Calculated properties

Zn2AsCl (space group I-42d), (102) surface; r2SCAN+rVV10; γ_surf 0.5 J m⁻²
AlAg3Sb2S6 (space group R-3); r2SCAN+rVV10; incompressibility 43 GPa